Simulation summary

freestanding HfO<sub>2</sub> membrane with (101) faces and 6 cation layers, derived from the tetragonal P42/nmc polymorph, top and bottom surfaces each with 2 H<sub>2</sub>O added per 45 Å², Miller indices of the 3.6 × 3.6 × 5.2 Å cell; PBEsol on r2SCAN+rVV10 geometries (remark: not checked against measurements; sensitive to the arrangement of H); magnitude of the vacuum-level offset between the two faces 0.07 eV
isolated slab with 2 metal-atom layers built from bulk P21/c Hf<sub>0.5</sub>Zr<sub>0.5</sub>O<sub>2</sub> in the (001) orientation, 2 H<sub>2</sub>O adsorbed on each side of the slab per 27 Å² cell, alternating Hf and Zr cation planes; r2SCAN on r2SCAN+rVV10 geometries (remark: not checked against measurements; sensitive to the arrangement of H); magnitude of the vacuum-level offset between the two faces 0.24 eV
a free-standing (100) film of 8 cation layers cut from tetragonal (P42/nmc) ZrO2, indexed on a 3.6 × 3.6 × 5.2 Å cell, with 5 H2O taken up on each face per 37 Å² cell; LDA on r2SCAN+rVV10 geometries (remark: not checked against measurements; some molecules are loosely bound and turn easily; sensitive to the arrangement of H); magnitude of the vacuum-level offset between the two faces 0.01 eV
a free-standing (001) film of 10 cation layers cut from rutile (P42/mnm) TiO2, 2×2 cell, with 4 NH3 taken up on each face per 84 Å² cell; PBEsol on r2SCAN+rVV10 geometries (remark: not checked against measurements; sensitive to the arrangement of H); magnitude of the vacuum-level offset between the two faces 0.01 eV